Simulation summary

[r2SCAN+rVV10] shorted MIM structure with cobalt-terminated CoAl(001) plates and a (001)-oriented P4mm PbZr0.5Ti0.5O3 insulator, 17 cation planes thick, ending in PbO, ordered alloy, CsCl-type CoAl strained to fit the film, abrupt single-domain model, at the interface that the polarization points away from (remark: not checked against measurements): N_contacts/A for O(film)–Co(electrode) = 6.3 per nm², shortest O(film)–Co(electrode) distance = 1.75 Å, average length of interfacial contacts between O atoms of the film and Co atoms of the electrode = 1.78 Å, N_contacts/A for Pb(film)–Co(electrode) = 6.3 per nm², shortest Pb(film)–Co(electrode) distance = 2.49 Å, average length of interfacial contacts between Pb atoms of the film and Co atoms of the electrode = 2.49 Å